Simulation summary

We ran r2SCAN meta-GGA on a CoCu5Al(100) slab [I4mm] (film thickness 5.2 Å) (remark: doubtful: the cells may differ in a second way, such as a distortion that only some of them made, so their differences needn't come from the stated change) and found that its work function is 4.63 eV.

When the (11-20) surface of In2PAs [P-6m2] (5.8 Å film) is calculated with r2SCAN meta-GGA, the work function is 5.24 eV.

We ran r2SCAN meta-GGA on a Zr2Nb(001) slab [P4/nmm] (film thickness 11.3 Å) and found that its work function is 3.24 eV.

When a (001)-oriented film of ZrAuAl2 (≈13-Å-thick layer with the outermost Al substituted by Sn, indices in the ordered crystal's lattice basis) is calculated with TM, the work function is 4.54 eV.

We ran r2SCAN meta-GGA on the (100) surface of Pt5Ag4 [I4/mmm] (8.5 Å film) and found that its work function is 4.74 eV.

We ran HSE06 hybrid DFT on a Sc2IrCoGa4(010) slab [Amm2] (film thickness 6.1 Å) and found that its work function is 4.28 eV.

We ran WC on a (0001)-oriented film of MgAg3 (roughly 7 Å in thickness, outermost Ag sites occupied by Cd) (remark: doubtful) and found that its work function is 4.13 eV.

When Sn_Ta in a sheet of PtTa2Se6 (1 in every 6 substituted) is calculated with HSE06 hybrid DFT (remark: doubtful), the work function is 5.70 eV.

We ran DFT (PBEsol) on a Ta4GaB(101) slab [P4/mcc] (film thickness 9.6 Å) and found that its work function is 3.93 eV.

We ran DFT (PBEsol) on the (110) surface of Rh2AgSi [P4/mmm] (8.1 Å film) and found that its work function is 4.93 eV.

When a KSrSb(10-10) slab [P6_3/mmc] (film thickness 15.0 Å) is calculated with DFT (PBEsol) (remark: doubtful), the work function is 3.57 eV.

We ran SG4 on a ZrNi2Al5(100) slab [I4/mmm] (film thickness 10.0 Å) and found that its work function is 4.34 eV.

We ran HSE06 hybrid DFT on a MnGaSi(101) slab [I4/mmm] (film thickness 8.7 Å) (remark: doubtful) and found that its work function is 4.11 eV.

When a MgSnP(100) slab [P4/nmm] (film thickness 4.4 Å) is calculated with r2SCAN+SOC, the work function is 4.15 eV.

When an Ir4Rh4Ni(110) slab [I4/mmm] (film thickness 11.3 Å) is calculated with r2SCAN+rVV10, the work function is 5.34 eV.

We ran HSE06 hybrid DFT on a Ta4W2Mo3(10-10) slab [P-3m1] (film thickness 11.7 Å) and found that its work function is 4.08 eV.

We ran r2SCAN meta-GGA on a BaPt2Zn2(100) slab [I4/mmm] (film thickness 4.3 Å) and found that its work function is 3.41 eV.

When a Zr5RuFe4(110) slab [P4/mmm] (film thickness 6.7 Å) is calculated with HSE06 hybrid DFT (remark: doubtful), the work function is 4.17 eV.

We ran HISS on the (11-20) surface of YHfPt4Ga2 [P-6m2] (6.4 Å film) and found that its work function is 4.25 eV.

When a Sc4Rh2Ga(0001) slab [R-3m] (film thickness 14.5 Å) is calculated with HISS, the work function is 2.74 eV.

When a MnFe3(100) slab [I4/mmm] (film thickness 3.4 Å) is calculated with DFT-LDA, the work function is 4.05 eV.

We ran DFT-LDA on a sheet of Ni2AsSe2 [P63/mmc] (4 layers) and found that its work function is 5.33 eV.

When a CoCu3In6(11-20) slab [P3m1] (film thickness 8.9 Å) is calculated with r2SCAN+rVV10, the work function is 4.41 eV.

We ran DFT (PBEsol) on a Ca3Sc2HfAs6(010) slab [C2/m] (film thickness 5.9 Å) and found that its work function is 4.01 eV.